Calculated properties

At the rev-vdW-DF2 level, pentane-2,4-dionate on the Ni(111) surface (0.85 nm² cell, acac: acetylacetonate) shows a work function (1.2 per nm²) of 4.29 eV, a mean Bader charge per adsorbate (1.2 per nm²) of -0.93 e, a work function (2.4 per nm²) of 4.07 eV, a mean Bader charge per adsorbate (2.4 per nm²) of -0.88 e, a work function (3.5 per nm²) of 3.17 eV and a mean Bader charge per adsorbate (3.5 per nm²) of -0.80 e. At the r2SCAN+rVV10 level, Fe grown pseudomorphically on the clean TiN(100) surface (3 ML thick) shows a work function of 4.02 eV, a shortest distance from the first layer to substrate N of 1.92 Å, a Bader charge per atom of the first layer of 0.05 e, a magnitude of the top layer's Hirshfeld spin moment per atom of 3.26 μB and a top layer's d-band centre relative to the Fermi level of -1.48 eV. At the r2SCAN+rVV10 level, the clean TiN(100) surface after uptake of 11.2 F atoms/nm² (0.71 nm² surface cell) (remark: the slab may be too thin) shows a work function of 7.29 eV and a change in work function from the unmodified surface of 4.49 eV. According to r2SCAN+rVV10, pseudomorphic Cu on bare WC(0001), ending in W (2 monolayers) has a work function of 3.90 eV, a shortest distance from the first layer to substrate W of 2.65 Å, a Bader charge per atom of the first layer of -0.19 e, a magnitude of the top layer's Hirshfeld spin moment per atom of 0.00 μB and a top layer's d-band centre relative to the Fermi level of -2.38 eV. According to rev-vdW-DF2, C adatom layer on CoAl(110) terminated by both Al and Co atoms (surface cell area 0.91 nm²) has a work function (1.1 per nm²) of 5.01 eV, a mean Bader charge per adsorbate (1.1 per nm²) of -1.66 e, a work function (4.4 per nm²) of 5.01 eV, a mean Bader charge per adsorbate (4.4 per nm²) of -1.36 e, a work function (5.5 per nm²) of 5.09 eV and a mean Bader charge per adsorbate (5.5 per nm²) of -1.27 e. At the r2SCAN+rVV10 level, initially unpassivated aluminum (110) surface with hydrogen adsorbed to an areal density of 6.7 atoms/nm² (0.90 nm² surface cell) (remark: a rebuilt layer, which a real surface needn't reach; this method missed its lab check on level shifts) shows a work function of 4.63 eV and a change in work function from the unmodified surface of 0.46 eV. According to PBEsol on rescaled r2SCAN geometries, an unsupported 1.16-nm-thick nanosheet with (100) faces, made of iridium (Fm-3m, #225) (6-atomic-layer slab, ordered N adsorption on the top side at a coverage of 6.7 × 10¹⁴ atoms/cm²) (remark: this method missed its lab check on elements' work functions) has a work function (mean of the top and bottom faces) of 5.62 eV. According to rev-vdW-DF2//r2SCAN+rVV10, initially bare Cu(110), after adsorbing 1.4 N per nm² (0.72 nm² cell) (remark: r2SCAN+rVV10 missed its lab check on level shifts) has a work function of 4.89 eV and a change in work function from the unmodified surface of 0.17 eV. At the RPBE on rescaled r2SCAN geometries level, an unsupported 1.75-nm-thick nanosheet with (0001) faces, made of molybdenum monophosphide (P-6m2, #187) (11 atomic layers, Mo-terminated on both sides, ordered F adlayer of 5.5 atoms/nm² on the top surface) (remark: this method missed its lab check on elements' work functions) shows a work function (mean of the top and bottom faces) of 4.22 eV. At the rev-vdW-DF2 level, an adlayer of CH3O on Al-terminated θ-CuAl2(001) (1.46 nm² cell) (remark: lies above a mixture of thinner and denser layers in rev-vdW-DF2) shows a work function (4.1 per nm²) of 2.58 eV, a mean Bader charge per adsorbate (4.1 per nm²) of -0.98 e, a work function (6.8 per nm²) of 2.15 eV and a mean Bader charge per adsorbate (6.8 per nm²) of -0.96 e. At the rev-vdW-DF2 level, CO(ads) on Ru(10-15) (surface cell area 1.35 nm²) shows a work function (15.5 per nm²) of 6.63 eV and a mean Bader charge per adsorbate (15.5 per nm²) of -0.34 e. At the rev-vdW-DF2 level, an adlayer of CH3 on Si-terminated tetragonal WSi2(112) (1.24 nm² cell) (remark: the surface itself rearranges) shows a work function (6.4 per nm²) of 3.95 eV, a mean Bader charge per adsorbate (6.4 per nm²) of -0.66 e, a work function (8.0 per nm²) of 3.88 eV, a mean Bader charge per adsorbate (8.0 per nm²) of -0.67 e, a work function (9.6 per nm²) of 3.96 eV and a mean Bader charge per adsorbate (9.6 per nm²) of -0.66 e. At the r2SCAN+rVV10 level, Ag grown pseudomorphically on Mg(0001) (3 ML thick) shows a work function of 4.19 eV, a shortest distance from the first layer to substrate Mg of 2.83 Å, a magnitude of the top layer's Hirshfeld spin moment per atom of 0.00 μB and a top layer's d-band centre relative to the Fermi level of -4.22 eV. According to rev-vdW-DF2, an adlayer of chd on Al-terminated RuAl(100) (1.61 nm² cell, chd: 1,3-cyclohexadiene) (remark: a forced packing, past saturation) has a work function (5.6 per nm²) of 4.54 eV and a mean Bader charge per adsorbate (5.6 per nm²) of -1.25 e. According to GGA-PBEsol, an unsupported 0.69-nm-thick nanosheet with (110) faces, made of platinum (Fm-3m, #225) (number of atomic layers N = 5) (remark: this method missed its lab check on elements' work functions) has a work function of 5.20 eV. According to r2SCAN+rVV10, Zn grown pseudomorphically on Ag(110) (3 ML thick) (remark: two layers have merged into one denser, buckled layer) has a work function of 4.24 eV, a shortest distance from the first layer to substrate Ag of 2.60 Å, a Bader charge per atom of the first layer of 0.15 e and a magnitude of the top layer's Hirshfeld spin moment per atom of 0.00 μB. At the r2SCAN+rVV10 level, Zn grown pseudomorphically on Cu(111) (3 ML thick) shows a work function of 4.17 eV, a shortest distance from the first layer to substrate Cu of 2.58 Å, a Bader charge per atom of the first layer of 0.04 e and a magnitude of the top layer's Hirshfeld spin moment per atom of 0.00 μB. At the rev-vdW-DF2 level, an overlayer of atomic iodine on the Sc/Si-terminated (010) surface of ScSi (lattice parameters c < a < b) (surface cell area 1.16 nm²) (remark: the program warned about an electronic state) shows a work function (0.9 per nm²) of 3.56 eV, a mean Bader charge per adsorbate (0.9 per nm²) of -0.71 e, a work function (1.7 per nm²) of 4.10 eV, a mean Bader charge per adsorbate (1.7 per nm²) of -0.69 e, a work function (2.6 per nm²) of 4.42 eV and a mean Bader charge per adsorbate (2.6 per nm²) of -0.65 e. According to r2SCAN+rVV10, Rh grown pseudomorphically on Nb(110) (1 ML coverage) has a work function of 4.50 eV, a shortest distance from the first layer to substrate Nb of 2.57 Å, a Bader charge per atom of the first layer of -0.56 e, a magnitude of the top layer's Hirshfeld spin moment per atom of 0.00 μB and a top layer's d-band centre relative to the Fermi level of -1.55 eV. According to RPBE//r2SCAN+rVV10, the clean NiAl(110) surface after uptake of 1.1 O atoms/nm² (0.92 nm² surface cell) (remark: r2SCAN+rVV10 missed its lab check on level shifts) has a work function of 4.68 eV and a change in work function from the unmodified surface of 0.06 eV. According to r²SCAN, a freestanding nanowire (growth direction [110], diameter 0.63 nm) of nickel disilicide (Fm-3m, #225) (9 atoms per unit cell, composition Ni$_{3}$Si$_{6}$) (remark: this method missed its lab check on elements' work functions) has a work function of 4.92 eV. According to rev-vdW-DF2, C$_{2}$H$_{5}$/Al$_{3}$Ta(110) adlayer system with Al termination (surface cell area 1.4 nm²) has a work function (4.3 per nm²) of 4.51 eV, a mean Bader charge per adsorbate (4.3 per nm²) of -0.69 e, a work function (5.0 per nm²) of 4.51 eV, a mean Bader charge per adsorbate (5.0 per nm²) of -0.68 e, a work function (5.7 per nm²) of 4.52 eV and a mean Bader charge per adsorbate (5.7 per nm²) of -0.67 e. According to rev-vdW-DF2//r2SCAN+rVV10, initially bare Mo(100), after adsorbing 15.2 Cl per nm² (0.79 nm² cell) (remark: a rebuilt layer, which a real surface needn't reach; r2SCAN+rVV10 missed its lab check on level shifts; r2SCAN+rVV10's magnetism here may be an artefact) has a work function of 5.67 eV and a change in work function from the unmodified surface of 1.31 eV. According to rev-vdW-DF2, an adlayer of CN on Ni/Si-terminated NiSi(111) (1.16 nm² cell) has a work function (6.0 per nm²) of 7.09 eV, a mean Bader charge per adsorbate (6.0 per nm²) of -1.29 e, a work function (6.9 per nm²) of 7.42 eV and a mean Bader charge per adsorbate (6.9 per nm²) of -1.19 e.